First-principles data

Crystal & Symmetry & Functional & Valley splitting of the valence edge in HSE06 [meV] & Excess of the least direct gap over the band gap with spin-orbit coupling in HSE06 [eV] \\
\hline
Ba2BiInSe5 & Cmc21 & HSE06 with spin-orbit coupling & 27 & 0.31 \\